DFT results

A cadmium-for-zirconium substitution in baddeleyite (ZrO2) (-1 charge state, S = 1/2, symmetry close to C1) was studied in PBEsol on HSE06 geometries (remark: this charge is never the stable one), where its total cadmium spin population equals 0.03 electrons, its total oxygen spin population equals 0.99 electrons and its total zirconium spin population equals -0.02 electrons.